Calculated properties

crystal  space group  functional  result
orthorhombic AgIO2F2  Cmcm  r2SCAN+rVV10  mean Bader basin volume V_Bader of Ag 19.6 Å3; mean Bader basin volume V_Bader of I 16.0 Å3; mean Bader basin volume V_Bader of O 15.7 Å3; mean Bader basin volume V_Bader of F 15.1 Å3
tetragonal CuNdOSe  P4/nmm  DFT-r2SCAN  mean Bader basin volume V_Bader of Nd 17.5 Å3; mean Bader basin volume V_Bader of Cu 13.6 Å3; mean Bader basin volume V_Bader of O 12.9 Å3; mean Bader basin volume V_Bader of Se 26.2 Å3
orthorhombic Zn4AgPt3  Pmmm  DFT-r2SCAN  mean Bader basin volume V_Bader of Pt 19.0 Å3; mean Bader basin volume V_Bader of Ag 16.3 Å3; mean Bader basin volume V_Bader of Zn 10.7 Å3
hexagonal Ru7W  P-6m2  DFT-r2SCAN  mean Bader basin volume V_Bader of W 13.1 Å3; mean Bader basin volume V_Bader of Ru 13.9 Å3
rhombohedral GaRh4Si3  R3  DFT-r2SCAN  mean Bader basin volume V_Bader of Rh 15.7 Å3; mean Bader basin volume V_Bader of Ga 10.7 Å3; mean Bader basin volume V_Bader of Si 10.8 Å3
TlMnMoF6  P-31c  r2SCAN+U  mean Bader basin volume V_Bader of Tl 32.2 Å3; mean Bader basin volume V_Bader of Mn 10.4 Å3; mean Bader basin volume V_Bader of Mo 13.3 Å3; mean Bader basin volume V_Bader of F 16.4 Å3
tetragonal Bi2ZrSc3  P-4m2  DFT-r2SCAN  mean Bader basin volume V_Bader of Sc 14.1 Å3; mean Bader basin volume V_Bader of Zr 25.1 Å3; mean Bader basin volume V_Bader of Bi 39.9 Å3
orthorhombic In2Zr  Pnma  DFT-r2SCAN  mean Bader basin volume V_Bader of Zr 18.1 Å3; mean Bader basin volume V_Bader of In 24.5 Å3
orthorhombic Zn8AuPt2  Immm  DFT-r2SCAN  mean Bader basin volume V_Bader of Pt 21.1 Å3; mean Bader basin volume V_Bader of Au 21.1 Å3; mean Bader basin volume V_Bader of Zn 12.7 Å3
monoclinic ordered TlI0.75Br0.25  P2/c  r2SCAN+rVV10  mean Bader basin volume V_Bader of Tl 33.6 Å3; mean Bader basin volume V_Bader of I 49.9 Å3; mean Bader basin volume V_Bader of Br 40.1 Å3
tetragonal CrLa2C2  P42/mnm  DFT-r2SCAN  mean Bader basin volume V_Bader of La 22.2 Å3; mean Bader basin volume V_Bader of Cr 12.1 Å3; mean Bader basin volume V_Bader of C 14.3 Å3
orthorhombic Fe2SrB6  Immm  DFT-r2SCAN  mean Bader basin volume V_Bader of Sr 14.5 Å3; mean Bader basin volume V_Bader of Fe 9.4 Å3; mean Bader basin volume V_Bader of B 8.4 Å3
hexagonal Pb3InZr5  P63/mcm  DFT-r2SCAN  mean Bader basin volume V_Bader of Zr 17.9 Å3; mean Bader basin volume V_Bader of In 24.6 Å3; mean Bader basin volume V_Bader of Pb 30.8 Å3
monoclinic AlScCaSiO6  P21/c  DFT-r2SCAN  mean Bader basin volume V_Bader of Ca 11.8 Å3; mean Bader basin volume V_Bader of Sc 8.3 Å3; mean Bader basin volume V_Bader of Al 3.5 Å3; mean Bader basin volume V_Bader of Si 2.8 Å3; mean Bader basin volume V_Bader of O 15.1 Å3
monoclinic CoCsPO4  P21/c  r2SCAN+U  mean Bader basin volume V_Bader of Cs 35.6 Å3; mean Bader basin volume V_Bader of Co 11.7 Å3; mean Bader basin volume V_Bader of P 2.8 Å3; mean Bader basin volume V_Bader of O 16.6 Å3
orthorhombic GaSc2Te  Cmcm  DFT-r2SCAN  mean Bader basin volume V_Bader of Sc 12.7 Å3; mean Bader basin volume V_Bader of Ga 27.9 Å3; mean Bader basin volume V_Bader of Te 37.0 Å3